HISS gives an N dangling bond (backed by two Si and one Ga) with O in place of the N near the interface of Si3N4 on the polar faces of GaN (1.3 Å into the amorphous Si3N4 from interface 1, the Ga face, (0001), of GaN against Si3N4) (remark: one site in one model; shallow levels aren't counted) a thermodynamically stable charge state for all Fermi levels in the GaN gap of 0.00 e.
HSE predicts that Si_Ga near the Al2O3/GaN(0001) interface (3.5 Å deep in GaN, interface 1, Ga-face (0001) GaN/Al2O3) (remark: one site in one model; shallow levels aren't counted) has a thermodynamically stable charge state for all Fermi levels in the GaN gap of 1 e.